HfTa2Nb2N5 (I4mm), -0.75% (001) biaxial strain by DFT (PBEsol) → relative change in the (001) interplanar spacing 0.355 %